{"compound": "bismuth iron molybdate", "space_group": "C2/c", "method": "r2SCAN+U shifted to the HSE06 gap", "refractive index along the b axis at 589 nm": 2.33, "refractive index at 589 nm in a direction 29° from the a axis": 2.43, "RI at 589 nm (46° from the c axis)": 2.46}
{"compound": "C16H19BrO3S", "space_group": "P-1", "method": "r2SCAN+rVV10 shifted to the HSE06 gap", "n(589 nm) at 36° from the b axis": 1.61, "refractive index at 589 nm in a direction 50° from the a axis": 1.82, "RI at 589 nm (36° from the c axis)": 1.94}
{"compound": "Eu2TmTaO6", "space_group": "C2/m", "method": "r2SCAN shifted to the HSE06 gap", "n(589 nm) nearly ⊥ ab": 2.42, "refractive index along the b axis at 589 nm": 2.50, "refractive index at 589 nm in a direction 8° from the a axis": 2.60}
{"compound": "ThTe3", "space_group": "P21/m", "method": "r2SCAN+rVV10 shifted to the HSE06 gap", "n(589 nm) nearly ⊥ ab": 3.10, "refractive index along the b axis at 589 nm": 3.40, "refractive index at 589 nm in a direction 4° from the a axis": 4.48}